| compound | system | theory | remark | smallest-magnitude principal value of the ²⁹Si hyperfine tensor [MHz] | ²⁹Si A-tensor principal component of second-largest magnitude [MHz] | ²⁹Si A-tensor eigenvalue of greatest magnitude [MHz] |
|---|---|---|---|---|---|---|
| c-Si | Be on a lattice site (Be_Si), charge -1, spin 1/2, about C3v symmetry, nucleus: Si with 4 Si at 2.36 to 2.38 Å, 5.77 Å from the atom with the most spin, mean of 3 alike | HSE06 | probably depends on the cell's size; the isotropic part lacks core polarization | -6.97 | -7.29 | -22.2 |